Calculated properties

Q: What does transition-state theory on RPBE with r2SCAN+rVV10's prefactor give for an adsorbed Zn monomer at a type-B step (triangular microfacet) on Ir(111) (remark: the same calculation in r2SCAN+rVV10 missed its lab check on barriers)?
A: The k_hop,down per path (T = 25 °C) is 9.5e+09 s⁻¹, the k_hop,down per path (T = 100 °C) is 2.9e+10 s⁻¹ and the k_hop,down per path (T = 250 °C) is 1e+11 s⁻¹.